Simulation summary

Formula	Symmetry	Case	Theory	Remark	Magnetic moment [μB per atom]
TiNiSi-type CoMnSi	-	+2% biaxial strain in the (001) plane	AM05	-	1.13
trigonal PtVS3Se	P3m1	spins ferromagnetic	DFT-LDA	-	0.15
hexagonal Mn3O	P6322	on the lattice of Mn3N	r²SCAN	-	2.53
orthorhombic AlCo4Mn3	Cmmm	-	r²SCAN	-	1.51
cubic NbCrBa2O6	Fm-3m	+0.8% uniaxial strain along [111]	HSE	not the ground state	0.30
cubic Co3RhC	Pm-3m	-	r2SCAN+SOC	-	1.27
VZrPt2S8	P3m1	at 1 GPa	MVS	-	0.09
TlFeF6	R-3	-	MS0	-	0.62